First-principles data

RbCaSbBr6 (P-31m) | DFT-HSE06 | density 3.360 g/cm³ | mean distance to the nearest neighbour 2.909 Å | lattice constant a 7.528 Å | lattice constant c 14.63 Å